Simulation summary

## Cd2TaN3 in C2/m, +0.8% uniaxial strain along [100]
HSE06 results
maximum distance from N to its first-shell neighbors: 2.463 angstrom
strain averaged over the two transverse directions: -0.243 %

## ordered Zr0.25Ti1.75N in Amm2, #38, +1.6% axial strain in the [100] direction
r2SCAN results
maximum distance from N to its first-shell neighbors: 2.220 angstrom
strain averaged over the two transverse directions: -0.348 %

## C4H4N8 in P21/c, #14, under 6 GPa pressure
r²SCAN+D3(BJ) results
maximum distance from N to its first-shell neighbors: 1.364 angstrom
volume change: -18.79 %

## Si2CN4 in Aea2, #41, +1% axial strain in the [010] direction
HSE06 results
maximum distance from N to its first-shell neighbors: 1.731 angstrom
strain averaged over the two transverse directions: -0.430 %

## beta-acetonitrile (C2H3N) in Cmc21, #36, under 1 GPa pressure
HSE06+D3 results
maximum distance from N to its first-shell neighbors: 1.154 angstrom
volume change: -7.720 %

## Al4NP2Sb in Amm2, #38
r2SCAN results
maximum distance from N to its first-shell neighbors: 2.176 angstrom

## AlGa2N3 in Cmc21, #36
PBEsol results
maximum distance from N to its first-shell neighbors: 1.955 angstrom

## C10H8N2 in P21/c, +3% uniaxial strain along [001]
HSE06+D3 results
maximum distance from N to its first-shell neighbors: 1.169 angstrom